Computed values

Task: estimate the r2SCAN+D3(BJ) result for a neutral S vacancy (next to 3 Zr) in HfZrSSe3 in P3m1 (48-atom cell).
Answer: mean outward NN displacement Δr around the defect 0.075 Å and maximum atomic displacement in the host lattice 0.076 Å

Task: estimate the DFT-r2SCAN result for the Al_Rh^0 defect (12-fold site) in Al1 Rh3 in #127 (cell size N_atoms = 32).
Answer: mean outward NN displacement Δr around the defect 0.005 Å and maximum atomic displacement in the host lattice 0.124 Å

Q: What does DFT-r2SCAN give for the In_Ga^0 defect (site 3 of 3) in Al1 Ga3 In1 N5 in #160 (cell size N_atoms = 40)?
A: The mean outward NN displacement Δr around the defect is 0.141 Å and the maximum atomic displacement in the host lattice is 0.172 Å.

Task: estimate the DFT-r2SCAN result for the v_Al^0 defect (site 2 of 2) in Al3 As4 Ga1 in #121 (cell size N_atoms = 32).
Answer: mean outward NN displacement Δr around the defect -0.046 Å and maximum atomic displacement in the host lattice 0.084 Å

Q: What does DFT-r2SCAN give for the v_K^0 defect (next to 2 F and 4 H) in F1 H3 K4 in #139 (cell size N_atoms = 32)?
A: The mean outward NN displacement Δr around the defect is 0.185 Å and the maximum atomic displacement in the host lattice is 0.230 Å.

Q: What does DFT-r2SCAN give for the Rh_W^0 defect (site 1 of 2) in Ir1 Rh2 W1 in #38 (cell size N_atoms = 32)?
A: The mean outward NN displacement Δr around the defect is 0.012 Å and the maximum atomic displacement in the host lattice is 0.032 Å.

Q: What does r2SCAN+D3(BJ) give for the Va_N^0 defect (site 1 of 3) in Br2 N3 S2 V1 in #2 (cell size N_atoms = 32)?
A: The mean outward NN displacement Δr around the defect is -0.308 Å and the maximum atomic displacement in the host lattice is 0.609 Å.

Q: What does DFT-r2SCAN give for the v_Sc^0 defect (11-fold site) in Rh2 Ru1 Sc4 Sn1 in #166 (cell size N_atoms = 32)?
A: The mean outward NN displacement Δr around the defect is -0.173 Å and the maximum atomic displacement in the host lattice is 0.577 Å.

Task: estimate the DFT-r2SCAN result for the v_P^0 defect (next to 3 Mo and 3 Ta) in Mo1 P4 Ta2 W1 in #187 (cell size N_atoms = 32).
Answer: mean outward NN displacement Δr around the defect 0.002 Å and maximum atomic displacement in the host lattice 0.078 Å

Task: estimate the DFT-r2SCAN result for the v_Ga^0 defect in Ga2 Hf5 Sb1 in #69 (cell size N_atoms = 32).
Answer: mean outward NN displacement Δr around the defect 0.010 Å and maximum atomic displacement in the host lattice 0.180 Å

Task: estimate the DFT-r2SCAN result for a neutral Ir vacancy (site 1 of 3) in La4Ir3Cu in Pmm2 (32-atom cell).
Answer: mean outward NN displacement Δr around the defect 0.082 Å and maximum atomic displacement in the host lattice 0.221 Å

Q: What does DFT-r2SCAN give for the v_Li^0 defect in Li1 O6 Pb2 Sc1 in #146 (cell size N_atoms = 40)?
A: The mean outward NN displacement Δr around the defect is 0.110 Å and the maximum atomic displacement in the host lattice is 0.129 Å.

Q: What does DFT-PBEsol give for the Al_Co^0 defect (site 1 of 2) in Al1 Co2 Ni1 in #119 (cell size N_atoms = 32)?
A: The mean outward NN displacement Δr around the defect is 0.032 Å and the maximum atomic displacement in the host lattice is 0.098 Å.

Task: estimate the DFT-r2SCAN result for a neutral Sc vacancy in Sc6In2N in Fm-3m (36-atom cell).
Answer: mean outward NN displacement Δr around the defect 0.127 Å and maximum atomic displacement in the host lattice 0.127 Å

Task: estimate the DFT-PBEsol result for a neutral Mn vacancy in Mn2AgSnSe4 in I-42m (32-atom cell).
Answer: mean outward NN displacement Δr around the defect -0.159 Å and maximum atomic displacement in the host lattice 0.209 Å

Q: What does DFT-PBEsol give for a neutral Li vacancy in LiLa2CuO2S2 in P-4m2 (32-atom cell)?
A: The mean outward NN displacement Δr around the defect is -0.007 Å and the maximum atomic displacement in the host lattice is 0.078 Å.

Q: What does DFT-r2SCAN give for the v_Ti^0 defect (site 2 of 3) in In1 Ir4 Ti3 in #123 (cell size N_atoms = 32)?
A: The mean outward NN displacement Δr around the defect is 0.022 Å and the maximum atomic displacement in the host lattice is 0.207 Å.

Task: estimate the DFT-r2SCAN result for the v_O^0 defect (site 2 of 10) in hilgardite-1A (Ca2H2B5O10Cl) in #1 (cell size N_atoms = 40).
Answer: mean outward NN displacement Δr around the defect -0.172 Å and maximum atomic displacement in the host lattice 0.364 Å

Task: estimate the DFT-r2SCAN result for the v_Bi^0 defect in Bi2 O6 Sr1 in #193 (cell size N_atoms = 36).
Answer: mean outward NN displacement Δr around the defect 0.292 Å and maximum atomic displacement in the host lattice 0.371 Å

Q: What does DFT-r2SCAN give for the Cu_Ti^0 defect in Al1 Cu1 Fe1 Ti1 in #216 (cell size N_atoms = 32)?
A: The mean outward NN displacement Δr around the defect is -0.054 Å and the maximum atomic displacement in the host lattice is 0.058 Å.

Task: estimate the DFT-r2SCAN result for the v_Ca^0 defect in Ca1 Pt2 Si1 Zn1 in #129 (cell size N_atoms = 30).
Answer: mean outward NN displacement Δr around the defect -0.023 Å and maximum atomic displacement in the host lattice 0.080 Å

Task: estimate the DFT-r2SCAN result for the v_As^0 defect (next to 4 Ga) in Al1 As2 Ga5 Sb4 in #8 (cell size N_atoms = 36) (remark: doubtful: a label or description may not fit the structure that was computed).
Answer: mean outward NN displacement Δr around the defect -0.681 Å

Q: What does DFT-r2SCAN give for the Mo_Sn^0 defect (3-fold site) in Mo1 S4 Sn3 Te4 in #8 (cell size N_atoms = 24)?
A: The mean outward NN displacement Δr around the defect is -0.098 Å and the maximum atomic displacement in the host lattice is 0.440 Å.

Q: What does DFT-r2SCAN give for a neutral Pd vacancy (next to 8 Pd and 4 Sc) in MgScPd6 in P4/mmm (32-atom cell)?
A: The mean outward NN displacement Δr around the defect is -0.038 Å and the maximum atomic displacement in the host lattice is 0.039 Å.